Simulation summary

An In atom (bonded to 6 O at 2.10 to 2.25 Å) in amorphous 2:2:1 indium-gallium-zinc oxide (undefected host, quenched structure no. 8) was studied in HSE06 on r2SCAN geometries (remark: such values missed their lab check, which had only other elements; a learned potential made the glass), where its ¹¹⁵In nuclear quadrupole coupling constant (C_Q) equals 133 MHz.
An In atom (bonded to 5 O; to 6 O without the defect; 3.68 Å from the defect) at an O vacancy holding two H (charge +2; as one H on metal and a hydroxyl; the missing O was bonded to 1 In, 1 Ga and 2 Zn; nearest metals Ga at 1.8 Å, In at 2.1 Å, Zn at 2.4 Å, Zn at 2.5 Å and In at 3.5 Å) in amorphous InGaZnO4 generated with a cooling rate of 270 K/ps was studied in r2SCAN (remark: such values missed their lab check, which had only other elements; a learned potential made the glass; the sign means little, as η is near 1), where its ¹¹⁵In nuclear quadrupole coupling constant (C_Q) equals -210 MHz and its asymmetry parameter of the nuclear quadrupole interaction equals 0.93.
An In atom (bonded to 5 O; to 6 O without the defect; 2.20 Å from the defect) at an O vacancy (charge +2; the missing O was bonded to 1 In, 2 Ga and 1 Zn; nearest metals In at 2.2 Å, Ga at 2.2 Å, Ga at 2.4 Å, Zn at 3.1 Å and Ga at 3.2 Å) in amorphous 4:2:3 indium-gallium-zinc oxide was studied in r2SCAN (remark: such values missed their lab check, which had only other elements; a learned potential made the glass; the structure isn't a minimum in HSE06), where its ¹¹⁵In nuclear quadrupole coupling constant (C_Q) equals 234 MHz and its asymmetry parameter of the nuclear quadrupole interaction equals 0.19.
Within HSE06 on r2SCAN geometries, an In atom (bonded to 6 O; 3.59 Å from the defect) at an O vacancy holding one H (charge -1; as H on metal; the missing O was bonded to 1 Ga and 2 Zn; nearest metals Zn at 1.6 Å, Zn at 1.7 Å, Zn at 2.1 Å, Zn at 2.2 Å and Zn at 3.3 Å) in amorphous 1:1:4 indium-gallium-zinc oxide (remark: such values missed their lab check, which had only other elements; a learned potential made the glass; it may ionize in a larger cell; metals trap two of the electrons, and in HSE06 such forms are almost never as stable as charge +1; includes a lasting rearrangement of the glass) is found to have a ¹¹⁵In nuclear quadrupole coupling constant (C_Q) of 220 MHz.
An In atom (bonded to 6 O; 3.44 Å from the defect) at interstitial H (charge +1; as a hydroxyl; nearest metals Ga at 2.5 Å, Ga at 2.6 Å, In at 2.7 Å, In at 3.0 Å and In at 3.0 Å) in amorphous oxide of In and Ga in the atomic ratio 1:1 was studied in r2SCAN (remark: such values missed their lab check, which had only other elements; a learned potential made the glass), where its ¹¹⁵In nuclear quadrupole coupling constant (C_Q) equals -111 MHz and its asymmetry parameter of the nuclear quadrupole interaction equals 0.61.
An In atom (bonded to 6 O; 3.22 Å from the defect) at interstitial H (charge +1; as a hydroxyl; nearest metals In at 2.7 Å, In at 2.8 Å, In at 3.1 Å, In at 3.2 Å and In at 3.2 Å) in amorphous In2O3 was studied in r2SCAN (remark: such values missed their lab check, which had only other elements; a learned potential made the glass; includes a lasting rearrangement of the glass), where its ¹¹⁵In nuclear quadrupole coupling constant (C_Q) equals -74 MHz and its asymmetry parameter of the nuclear quadrupole interaction equals 0.74.
Within HSE06 on r2SCAN geometries, an In atom (bonded to 5 O; to 6 O without the defect; 2.47 Å from the defect) at an O vacancy holding two H (charge +2; as one H on metal and a hydroxyl; the missing O was bonded to 4 In; nearest metals In at 2.0 Å, In at 2.2 Å, In at 2.3 Å, In at 2.5 Å and Ga at 3.5 Å) in amorphous In-Ga-Zn oxide (In:Ga:Zn = 3:1:2) (remark: such values missed their lab check, which had only other elements; a learned potential made the glass; includes a lasting rearrangement of the glass) is found to have a ¹¹⁵In nuclear quadrupole coupling constant (C_Q) of 187 MHz.
An In atom (bonded to 6 O; 3.93 Å from the defect) at an O vacancy (charge 0; the missing O was bonded to 4 In; nearest metals In at 1.6 Å, In at 2.0 Å, In at 2.2 Å, In at 2.6 Å and Ga at 3.7 Å) in amorphous In-Ga-Zn oxide (In:Ga:Zn = 4:1:1) was studied in LAK on r2SCAN geometries (remark: such values missed their lab check, which had only other elements; a learned potential made the glass; it may ionize in a larger cell), where its ¹¹⁵In nuclear quadrupole coupling constant (C_Q) equals 289 MHz.